Computed values

| formula | space group | system | method | remark | surface energy γ [J m⁻²] |
|---|---|---|---|---|---|
| V4Ni2P3 | Amm2 | (010) surface, 5.2 Å film | MS0 | doubtful: it includes the strain energy of another functional's geometry | 1.99 |